First-principles data

1. Mn on the Al sublattice at the Σ9 (221)[1-10] symmetric tilt GB of CsCl-ordered RuAl, solute coverage of one atom per 0.80 nm²: RPBE (remark: not checked against measurements; the fracture surfaces are metastable) Rice-Wang change in the work of separation per solute atom (negative if embrittling) (solute at its most stable site on either fracture surface) -0.01 eV
2. hydrogen at the coincidence-lattice interface between the (001) faces of W and TiN, solute coverage 1 atom per 0.80 nm², 8:9 coincidence cell, 45° rotation, TiN strained -0.2% and -0.2%: GGA-PBEsol (remark: the same calculation in r2SCAN missed its lab check; an idealized interface, with no sites tried inside the TiN) Rice-Wang change in the work of separation per solute atom (negative if embrittling) (solute on the TiN fracture surface) 0.78 eV
3. Ni-segregated Ru(0001)/TaN(0001) coincidence interface, with TaN in the WC prototype and N-terminated, solute coverage 1 atom per 1.01 nm², 16:13 coincidence cell, 13.9° rotation, TaN strained 2.2% and 2.2%: GGA-PBEsol (remark: the same calculation in r2SCAN missed its lab check; an idealized interface, with no sites tried inside the TaN; the fracture surfaces are metastable) Rice-Wang change in the work of separation per solute atom (negative if embrittling) (solute on the Ru fracture surface) 0.10 eV
4. Mg segregant at the N-terminated Mo(110)/TiN(111) coincidence interface, solute coverage 1 atom per 0.98 nm², 14:13 coincidence cell, 0.8° rotation, TiN strained 0.2% and -2.7%: RPBE (remark: the same calculation in r2SCAN missed its lab check; an idealized interface, with no sites tried inside the TiN; the fracture surfaces are metastable) Rice-Wang change in the work of separation per solute atom (negative if embrittling) (solute on the TiN fracture surface) -2.26 eV
5. Mn substituting for Si at the (114)[1-10] symmetric tilt grain boundary in C11b MoSi2, one solute atom per 0.81 nm²: RPBE (remark: not checked against measurements; the fracture surfaces are metastable) Rice-Wang change in the work of separation per solute atom (negative if embrittling) (solute left where the cleavage finds it) 1.02 eV
6. Co substituting for Ti at the (131) twin boundary in C54 TiSi2, one solute atom per 0.73 nm², with a the shortest axis and c the longest: RPBE (remark: not checked against measurements) Rice-Wang change in the work of separation per solute atom (negative if embrittling) (solute at its most stable site on either fracture surface) -0.89 eV
7. Co-doped Σ5 (001) twist grain boundary in fcc Ir, solute coverage of one atom per 0.74 nm²: GGA-PBEsol (remark: only its sign in r2SCAN was checked against measurements) Rice-Wang change in the work of separation per solute atom (negative if embrittling) (solute at its most stable site on either fracture surface) 0.35 eV
8. Ti substitution for Hf at the (110) twin boundary in m-HfO2, q = 0, boundary area per solute 1.15 nm²: DD-PBE0 (remark: not checked against measurements; the cut leaves faces that lie above the crystal's plain ones) Rice-Wang change in the work of separation per solute atom (negative if embrittling) (solute at its most stable site on either fracture surface) -0.48 eV